We ran LAK on r2SCAN geometries on a Zn atom (neighbours O at 1.92, 1.94, 1.96 and 2.15 Å; nearest metal In at 2.88 Å; 3.4 Å from the defect) at an O vacancy (charge +2; the missing O was bonded to 2 Ga and 1 Zn; nearest metals Zn at 1.8 Å, Ga at 2.2 Å, Ga at 2.3 Å, Zn at 2.9 Å and Zn at 3.4 Å) in non-crystalline InGaZnO4 (remark: such values missed their lab check; a learned potential made the glass) and found that its ⁶⁷Zn quadrupolar coupling constant C_Q is 27.3 MHz and its asymmetry parameter of the nuclear quadrupole interaction is 0.32.
When a Zn atom (bonded to 3 O; to 4 O without the defect; 2.29 Å from the defect) at an O vacancy (charge +2; the missing O was bonded to 1 Ga and 3 Zn; nearest metals Zn at 1.8 Å, Zn at 2.3 Å, Zn at 2.3 Å, Ga at 2.3 Å and Ga at 3.2 Å) in amorphous In-Ga-Zn oxide (In:Ga:Zn = 1:1:4) is calculated with r2SCAN (remark: such values missed their lab check; a learned potential made the glass; includes a lasting rearrangement of the glass), the ⁶⁷Zn quadrupolar coupling constant C_Q is 51.8 MHz and the asymmetry parameter of the nuclear quadrupole interaction is 0.34.